Al3Co4Y5 (Pmc21, No. 26)
functional: DFT (r2SCAN)
total magnetic moment per atom: 0.0 μB/atom

CaBiAlTiO6 (R3)
functional: DFT (r2SCAN)
total magnetic moment per atom: 0.0 μB/atom

GaFe8 (I4/mmm, No. 139)
functional: DFT (r2SCAN)
total magnetic moment per atom: 2.3 μB/atom

BiHg4K24AsTe10 (R3m, No. 160)
functional: r2SCAN+rVV10
total magnetic moment per atom: 0.0 μB/atom

NbO2Br (Pnma, No. 62)
functional: r2SCAN+rVV10
total magnetic moment per atom: 0.0 μB/atom

W4Cu2O13 (P-1, No. 2)
functional: DFT (r2SCAN)
total magnetic moment per atom: 0.0 μB/atom

PbRbF3 (Pnma, No. 62)
functional: hybrid DFT (HSE06)
total magnetic moment per atom: 0.0 μB/atom

PaNdO4 (R-3m, No. 166)
functional: DFT (r2SCAN)
remark: 4f moments left out
total magnetic moment per atom: 0.0 μB/atom